DFT results

surface step CH₂CN* + O* → CHCN* + OH* on the (111) face of copper by harmonic transition-state theory on rev-vdW-DF2 (remark: this method missed its lab check on barriers) -> 200 °C forward rate constant per site at unit coverages, log10(k/s⁻¹) 5.6, 300 °C forward rate constant per site at unit coverages, log10(k/s⁻¹) 6.8, 400 °C forward rate constant per site at unit coverages, log10(k/s⁻¹) 7.7, log10 of the reverse reaction rate per site in s⁻¹ at unit coverages and 300 °C 6.9
Langmuir–Hinshelwood step cyclo[CCCH₂CH₂CCHCH₂CH](a) + O(a) → cyclo[CCCH₂CHCCHCH₂CH](a) + OH(a) over Ir(111) by harmonic transition-state theory on rev-vdW-DF2 (remark: this method missed its lab check on barriers; the barrier may be too low, as DFT didn't follow the whole path) -> 200 °C forward rate constant per site at unit coverages, log10(k/s⁻¹) -1.3, 300 °C forward rate constant per site at unit coverages, log10(k/s⁻¹) 1.2, 400 °C forward rate constant per site at unit coverages, log10(k/s⁻¹) 3.0, log10 of the reverse reaction rate per site in s⁻¹ at unit coverages and 300 °C 3.7
surface reaction WOBr_ads → WO_ads + Br_ads on single-crystal W(110) by harmonic transition-state theory on optB88-vdW//rev-vdW-DF2 (remark: the same calculation in rev-vdW-DF2 missed its lab check on barriers) -> log10(kf/s⁻¹) at 200 °C 6.6, log10(kf/s⁻¹) at 300 °C 7.6, log10(kf/s⁻¹) at 400 °C 8.3, log10 of the reverse reaction rate per site in s⁻¹ at unit coverages and 300 °C 12.2
reaction Ir(acac)* → Ir(CH3C(O)CHC(CH2)O)* + H* on Al/Ir-terminated IrAl(110), acac: acetylacetonate by harmonic transition-state theory on optB88-vdW//rev-vdW-DF2 (remark: the same calculation in rev-vdW-DF2 missed its lab check on barriers) -> log10(kf/s⁻¹) at 200 °C 5.6, log10(kf/s⁻¹) at 300 °C 6.9, log10(kf/s⁻¹) at 400 °C 7.7, log10 of the reverse reaction rate per site in s⁻¹ at unit coverages and 300 °C 2.7
MoOCl₄* → MoOCl₃* + Cl* on O-precovered, Si-terminated tetragonal MoSi₂(112) (12.1 O/nm²), lateral cell area: 1.24 nm² by harmonic transition-state theory on r²SCAN+rVV10//rev-vdW-DF2 (remark: the same calculation in rev-vdW-DF2 missed its lab check on clean surfaces' barriers; the surface itself rearranges; an adsorbed state may be short-lived; it may split as it lands; the layer has a lower arrangement that the search missed; may include a further rebuilding of the surface) -> log10(kf/s⁻¹) at 200 °C 6.7, log10(kf/s⁻¹) at 300 °C 8.1, log10(kf/s⁻¹) at 400 °C 9.1
surface step CH₃CN* + O* → CH₂CN* + OH* on the (110) face of molybdenum by harmonic transition-state theory on RPBE//rev-vdW-DF2 -> 200 °C forward rate constant per site at unit coverages, log10(k/s⁻¹) -7.2, 300 °C forward rate constant per site at unit coverages, log10(k/s⁻¹) -3.7, 400 °C forward rate constant per site at unit coverages, log10(k/s⁻¹) -1.2, log10 of the reverse reaction rate per site in s⁻¹ at unit coverages and 300 °C 9.7
AlH₂_ad → AlH_ad + H_ad on Al-terminated γ-TiAl (110) by harmonic transition-state theory on rev-vdW-DF2 (remark: this method missed its lab check on barriers; no saddle was found on the path) -> log10(kf/s⁻¹) at 200 °C 13.0, log10(kf/s⁻¹) at 300 °C 13.1, log10(kf/s⁻¹) at 400 °C 13.1, log10 of the reverse reaction rate per site in s⁻¹ at unit coverages and 300 °C 7.9
surface reaction CHCOH_ads → CCOH_ads + H_ads on single-crystal Ru(0001) by harmonic transition-state theory on RPBE//rev-vdW-DF2 -> log10(kf/s⁻¹) at 200 °C 6.0, log10(kf/s⁻¹) at 300 °C 7.2, log10(kf/s⁻¹) at 400 °C 8.2, log10 of the reverse reaction rate per site in s⁻¹ at unit coverages and 300 °C 7.0, base-10 logarithm of the reactive sticking coefficient at 300 °C 0.0
surface decomposition of AlHCl* to AlH* + Cl* on the Al termination of Al₃Ta(110) by harmonic transition-state theory on r²SCAN+rVV10//rev-vdW-DF2 (remark: the same calculation in rev-vdW-DF2 missed its lab check on barriers; no saddle was found on the path) -> log10(kf/s⁻¹) at 200 °C 6.2, log10(kf/s⁻¹) at 300 °C 7.5, log10(kf/s⁻¹) at 400 °C 8.4
SiHCH₃* → SiCH₃* + H* on Co/Si-terminated CoSi(100) by harmonic transition-state theory on rev-vdW-DF2 (remark: this method missed its lab check on barriers) -> log10(kf/s⁻¹) at 200 °C 10.3, log10(kf/s⁻¹) at 300 °C 10.9, log10(kf/s⁻¹) at 400 °C 11.4
SiBr(ads) + H(ads) → HBr(ads) + Si(ads) on Si-terminated NbSi₂(101̄2) by harmonic transition-state theory on r²SCAN+rVV10//rev-vdW-DF2 (remark: the same calculation in rev-vdW-DF2 missed its lab check on barriers; the saddle has no imaginary mode on a rigid slab) -> 200 °C forward rate constant per site at unit coverages, log10(k/s⁻¹) -8.3, 300 °C forward rate constant per site at unit coverages, log10(k/s⁻¹) -4.6, 400 °C forward rate constant per site at unit coverages, log10(k/s⁻¹) -1.9, log10 of the reverse reaction rate per site in s⁻¹ at unit coverages and 300 °C 9.9
C₂H₅(ads) → CH₃(ads) + CH₂(ads) on mixed-terminated (N/Ti) TiN(100) by harmonic transition-state theory on optB88-vdW//rev-vdW-DF2 (remark: the same calculation in rev-vdW-DF2 missed its lab check on barriers) -> log10(kf/s⁻¹) at 200 °C -13.0, log10(kf/s⁻¹) at 300 °C -8.6, log10(kf/s⁻¹) at 400 °C -5.4, log10 of the reverse reaction rate per site in s⁻¹ at unit coverages and 300 °C 1.5
the reaction AlHCl2* → AlHCl* + Cl* on Ni(111) by harmonic transition-state theory on rev-vdW-DF2 (remark: this method missed its lab check on barriers; DFT didn't follow the whole path) -> log10(kf/s⁻¹) at 200 °C 12.2, log10(kf/s⁻¹) at 300 °C 12.2, log10(kf/s⁻¹) at 400 °C 12.2, log10 of the reverse reaction rate per site in s⁻¹ at unit coverages and 300 °C 10.6, base-10 logarithm of the reactive sticking coefficient at 300 °C 0.0
NH₂_ads → NH_ads + H_ads on silicon-terminated TiSi₂(111) with the C54 structure by harmonic transition-state theory on RPBE//rev-vdW-DF2 -> log10(kf/s⁻¹) at 200 °C 2.0, log10(kf/s⁻¹) at 300 °C 3.9, log10(kf/s⁻¹) at 400 °C 5.3, log10 of the reverse reaction rate per site in s⁻¹ at unit coverages and 300 °C 5.1
elementary step Mo(HF)NF₄* → MoNF₄* + HF* on the Mo/N termination of β-Mo₂N(001) by harmonic transition-state theory on r²SCAN+rVV10//rev-vdW-DF2 (remark: the same calculation in rev-vdW-DF2 missed its lab check on barriers; may include the slab's own magnetism) -> log10(kf/s⁻¹) at 200 °C 9.4, log10(kf/s⁻¹) at 300 °C 10.1, log10(kf/s⁻¹) at 400 °C 10.6, log10 of the reverse reaction rate per site in s⁻¹ at unit coverages and 300 °C -0.4
the reaction Al(CH3)ClF* → Al(CH3)Cl* + F* on Al/Rh-terminated RhAl(110) by harmonic transition-state theory on optB88-vdW//rev-vdW-DF2 (remark: the same calculation in rev-vdW-DF2 missed its lab check on barriers) -> log10(kf/s⁻¹) at 200 °C 5.7, log10(kf/s⁻¹) at 300 °C 7.0, log10(kf/s⁻¹) at 400 °C 8.0, log10 of the reverse reaction rate per site in s⁻¹ at unit coverages and 300 °C 11.7, base-10 logarithm of the reactive sticking coefficient at 300 °C 0.0
reaction H₂O* + I* → HI* + OH* on Si-terminated NiSi₂(111) by harmonic transition-state theory on rev-vdW-DF2 (remark: this method missed its lab check on barriers; a lower minimum lies just before the saddle; no saddle was found on the path) -> 200 °C forward rate constant per site at unit coverages, log10(k/s⁻¹) 12.0, 300 °C forward rate constant per site at unit coverages, log10(k/s⁻¹) 12.2, 400 °C forward rate constant per site at unit coverages, log10(k/s⁻¹) 12.3
SiF₂I(a) → SiF₂(a) + I(a) on the Si-terminated (112) face of the tetragonal polymorph of WSi₂ by harmonic transition-state theory on RPBE//rev-vdW-DF2 (remark: the saddle has no imaginary mode on a rigid slab; the surface itself rearranges) -> log10(kf/s⁻¹) at 200 °C 8.4, log10(kf/s⁻¹) at 300 °C 9.0, log10(kf/s⁻¹) at 400 °C 9.5, log10 of the reverse reaction rate per site in s⁻¹ at unit coverages and 300 °C 7.0
surface reaction SiH₂CH₃_ads → CH₃_ads + SiH₂_ads on CoSi₂(111), Si termination by harmonic transition-state theory on rev-vdW-DF2 (remark: this method missed its lab check on barriers) -> log10(kf/s⁻¹) at 200 °C 4.6, log10(kf/s⁻¹) at 300 °C 5.9, log10(kf/s⁻¹) at 400 °C 6.8, log10 of the reverse reaction rate per site in s⁻¹ at unit coverages and 300 °C 5.8
the reaction Rh(cod)(Cp)* → Rh(cyclo[CH2CH2CHCHCH2CHCHCH])(Cp)* + H* on Rh(111) precovered with 3.8 NH per nm², 1.57 nm² cell, cod: 1,5-cyclooctadiene by harmonic transition-state theory on r²SCAN+rVV10//rev-vdW-DF2 (remark: the same calculation in rev-vdW-DF2 missed its lab check on clean surfaces' barriers; the slab's lower magnetic state isn't used; may be too fast, as any rise to the separated fragments isn't counted) -> log10(kf/s⁻¹) at 200 °C 9.1, log10(kf/s⁻¹) at 300 °C 9.8, log10(kf/s⁻¹) at 400 °C 10.4
reaction Co(tmeda)Cl2* + Al* → Co(tmeda)Cl* + AlCl* on Al/Co-terminated CoAl(110), tmeda: tetramethylethylenediamine by harmonic transition-state theory on r²SCAN+rVV10//rev-vdW-DF2 (remark: the same calculation in rev-vdW-DF2 missed its lab check on barriers; the energy of spin polarization is rev-vdW-DF2's; may be too high, as its change with spin is borrowed; the path may rise further; only an estimate, as no saddle converged; the slab's lower magnetic state isn't used; further bonds break past the saddle) -> 200 °C forward rate constant per site at unit coverages, log10(k/s⁻¹) 4.3, 300 °C forward rate constant per site at unit coverages, log10(k/s⁻¹) 5.7, 400 °C forward rate constant per site at unit coverages, log10(k/s⁻¹) 6.6, log10 of the reverse reaction rate per site in s⁻¹ at unit coverages and 300 °C -8.9
the reaction SiH* → H* + Si* on Ni-terminated δ-Ni2Si(100) (axes b < a < c) by harmonic transition-state theory on optB88-vdW//rev-vdW-DF2 (remark: the same calculation in rev-vdW-DF2 missed its lab check on barriers) -> log10(kf/s⁻¹) at 200 °C 10.7, log10(kf/s⁻¹) at 300 °C 11.1, log10(kf/s⁻¹) at 400 °C 11.5
surface decomposition of CH₂NH* to CH₂N* + H* on the Al termination of Al₃Ti(110) by harmonic transition-state theory on RPBE//rev-vdW-DF2 -> log10(kf/s⁻¹) at 200 °C 6.1, log10(kf/s⁻¹) at 300 °C 7.3, log10(kf/s⁻¹) at 400 °C 8.2, log10 of the reverse reaction rate per site in s⁻¹ at unit coverages and 300 °C 3.8, base-10 logarithm of the reactive sticking coefficient at 300 °C -3.8
the reaction RuO4* → RuO3* + O* on Al-terminated RuAl(100) precovered with 4.7 C2H5 per nm², 1.07 nm² cell by harmonic transition-state theory on rev-vdW-DF2 (remark: this method missed its lab check on clean surfaces' barriers; the layer rearranges into a higher form than its reference, and a lower one may exist; only an estimate, as no saddle converged; may be too fast, as any rise to the separated fragments isn't counted) -> log10(kf/s⁻¹) at 200 °C 10.7, log10(kf/s⁻¹) at 300 °C 11.1, log10(kf/s⁻¹) at 400 °C 11.3, log10 of the reactive sticking coefficient at 300 °C, neglecting site blocking by the layer 0.0